Simulation summary

| Compound | Symmetry | Case | experimental value | Method | Remark | Result |
|---|---|---|---|---|---|---|
| rock-salt HfN | Fm3̄m, no. 225 | - | shear modulus = 202 GPa (cubic), Young's modulus = 420 GPa (ceramic, 298 K, 5% porosity), C11 = 679 GPa (rock salt), C12 = 119 GPa (rock salt) | GGA-PBE | - | DOS within ~0.2 eV of E_F 0.312 states/eV per atom; Fermi velocity averaged over the Fermi surface 10.66 10⁵ m/s; shear modulus (VRH average) 154.6 GPa; VRH-averaged elastic modulus E 389.5 GPa; stiffness matrix element C11 585.5 GPa; stiffness matrix element C12 112.7 GPa |
| TiTaO₄ | Cmmm, no. 65 | +1% biaxial strain in the (100) plane, other dimensions held | - | DFT-LDA | - | DOS within ~0.2 eV of E_F 0.615 states/eV per atom; spin polarisation in the vicinity of the Fermi level 17.84 %; largest local magnetic moment (spin contribution) 0.236 μ_B |
| Mg₂CdBiCl₃ | P4/mmm, no. 123 | - | - | GGA-PBE | doubtful | DOS within ~0.2 eV of E_F 0.020 states/eV per atom |
| Fe | Fm3̄m, no. 225 | - | Fe (Im-3m): shear modulus = 81.6 GPa (293 K, soft), Young's modulus = 210 GPa (welded) | GGA-PBEsol | doubtful | DOS within ~0.2 eV of E_F 1.603 states/eV per atom; Fermi velocity averaged over the Fermi surface 3.768 10⁵ m/s; shear modulus (VRH average) 194.1 GPa; VRH-averaged elastic modulus E 483.4 GPa; stiffness matrix element C11 470.4 GPa; stiffness matrix element C12 238.8 GPa |
| La₂TiFeO₆ | P4/mmm, no. 123 | - | - | GGA-PBEsol | - | DOS within ~0.2 eV of E_F 0.395 states/eV per atom; spin polarisation in the vicinity of the Fermi level -59.56 %; largest local magnetic moment (spin contribution) 1.658 μ_B |
| VS₂ | - | two-dimensional crystal | - | GGA-PBEsol | - | DOS within ~0.2 eV of E_F 0.629 states/eV per atom; spin polarisation in the vicinity of the Fermi level -15.29 %; mean in-plane stiffness (2D Young's modulus) 97.11 N/m; largest local magnetic moment (spin contribution) 0.559 μ_B |
| WGeSi | Cm | +3% uniaxial strain along [010] | - | r²SCAN | - | DOS within ~0.2 eV of E_F 0.114 states/eV per atom; elastic strain energy 15.90 meV/atom; σ_uniaxial (tensile > 0) 11.73 GPa |
| Zr4CN3 | Cmmm | +1.5% biaxial strain in the (001) plane | - | GGA-PBE | - | DOS within ~0.2 eV of E_F 0.290 states/eV per atom; elastic strain energy 8.085 meV/atom; average in-plane stress (tensile positive) 7.009 GPa |